| Crystal | System | Functional | Remark | Average S–Zn ICOHP of added S bonded to 3 Zn [eV] | Mean sulfur–zinc bond order (ICOBI) for added sulfur bound to 3 Zn |
|---|---|---|---|---|---|
| initially bare wurtzite ZnO(10-10) in which 0.7 O per nm² have been substituted by S | 1.34 nm² supercell | r²SCAN+rVV10 | from a provisional projection | -2.51 | 0.42 |